Computed values

HSE06 with spin–orbit coupling predicts that holes in LaAl3O6 (space group C2/c) has a thermoelectric power (TEP) at 600 K with doping of 1e+18 per cubic centimetre of 731 uV/K, a thermoelectric power (TEP) at 600 K with doping of 1e+19 per cubic centimetre of 532 uV/K, a thermoelectric power (TEP) at 600 K with doping of 1e+20 per cubic centimetre of 336 uV/K and a thermoelectric power (TEP) at 600 K with doping of 1e+21 per cubic centimetre of 149 uV/K.

Experimentally, As2Se3 (phase not stated) has a formation enthalpy of -103 kJ/mol (single crystal, 298.15 K, uncertainty 21 kJ/mol, direct synthesis calorimetry). r²SCAN+rVV10 predicts that As2Se3 (space group Pnma) has a formation energy per atom of -0.10 eV per atom.

r²SCAN+U and HSE06 gives monoclinic Li2Mn(SO4)2 a frequency of the most intense IR-active phonon of 1097 cm^-1, an IR intensity of the most intense mode of 1752 km/mol, an IR intensity summed over all modes of 7885 km/mol and an ωLO,max of 1234 cm^-1.

r²SCAN with spin–orbit coupling predicts that holes in Ba3Sr2Si2N6 (space group C2/c) has a thermoelectric power (TEP) at 600 K with doping of 1e+18 per cubic centimetre of 699 uV/K, a thermoelectric power (TEP) at 600 K with doping of 1e+19 per cubic centimetre of 501 uV/K, a thermoelectric power (TEP) at 600 K with doping of 1e+20 per cubic centimetre of 305 uV/K and a thermoelectric power (TEP) at 600 K with doping of 1e+21 per cubic centimetre of 127 uV/K.

r2SCAN meta-GGA gives Ba3Te2O9 (space group P63/mmc, hexagonal) (at 600 kelvin) an upper cut-off frequency enclosing 50% of the integrated spectral thermal conductivity κ(ω) for 100 nm grains of 61 cm^-1 and an upper cut-off frequency enclosing 90% of the integrated spectral thermal conductivity κ(ω) for 100 nm grains of 360 cm^-1.

r2SCAN meta-GGA gives Ca3MoO6 (space group R-3) a formation energy per atom of -2.94 eV per atom.

r²SCAN+rVV10 predicts that K2PdSe2 (space group Immm, orthorhombic) has a vibrational contribution to the free energy at 50 K of 23 meV per atom, a vibrational contribution to the free energy at 100 K of 18 meV per atom, a vibrational contribution to the free energy at 200 K of -6 meV per atom, a vibrational contribution to the free energy at 298 K of -42 meV per atom, a vibrational contribution to the free energy at 600 K of -195 meV per atom and a vibrational contribution to the free energy at 1000 K of -458 meV per atom.

r²SCAN+U gives ordered inverse spinel Mn2TiO4 (at 300 kelvin) an upper cut-off frequency enclosing 50% of the integrated spectral thermal conductivity κ(ω) for 100 nm grains of 66 cm^-1 and an upper cut-off frequency enclosing 90% of the integrated spectral thermal conductivity κ(ω) for 100 nm grains of 168 cm^-1.

r2SCAN meta-GGA gives Mn3CrS6 (space group R-3, rhombohedral) (at 600 kelvin) (remark: metallic, and in good metals electrons carry most of the heat; the lattice part leaves out scattering by electrons, so may be too high) a lattice thermal conductivity κL of an individual 100 nm crystallite along the a axis of 1.3 W m⁻¹ K⁻¹, an intragrain lattice thermal conductivity along b for a grain size of 100 nm of 1.3 W m⁻¹ K⁻¹ and a single-grain lattice thermal conductivity κl (c axis, 100 nm grain) of 1.1 W m⁻¹ K⁻¹.

r2SCAN meta-GGA gives In2Ga4O9 (space group P-3c1, trigonal) a minimum Ga–O interatomic distance of 1.94 Å and a minimum In–O interatomic distance of 2.09 Å.

r²SCAN with spin–orbit coupling predicts that electrons in ZnPdPt2O6 (space group Cmmm, orthorhombic) (remark: The undoped crystal's own electrons and holes change the coefficient by 10 μV/K or more up to 10¹⁹ per cm³ at 900 K, and the second set's often at heavier doping and lower temperature too. Those values, of which some even have their sign reversed, hang on the gap, and on giving electrons and holes the same relaxation time. r2SCAN usually makes a gap too narrow. HSE06 gives these bands a gap of 2.18 eV) has a maximum PF/τ at 300 K of 14 ×10¹⁰ W/(m K² s), a maximum PF/τ at 600 K of 32 ×10¹⁰ W/(m K² s) and a maximum PF/τ at 900 K of 47 ×10¹⁰ W/(m K² s).

r2SCAN meta-GGA predicts that MoSi2-type OsAl2 has an ωLO,max of 371 cm^-1.

r2SCAN meta-GGA predicts that 3R beta-CuSCN (space group R3m) has a cV(298 K) of 0.636 J/(g K).

r²SCAN+rVV10 gives β-K2Te2 (space group P63/mmc, hexagonal) (at 300 kelvin) a heat-carrier mean free path (median) of 7.7 nm, a median heat-carrier speed of 1.3 km/s and a median τph (heat carriers) of 5.4 ps.

r2SCAN meta-GGA predicts that PdRhF6 (space group P21/c) (remark: without LO-TO splitting) has an ω_max(Γ) of 553 cm^-1.

r2SCAN meta-GGA gives ordered Mg0.5Zn0.5O (space group R-3m, rhombohedral) (remark: without LO-TO splitting) an ω_max(Γ) of 557 cm^-1.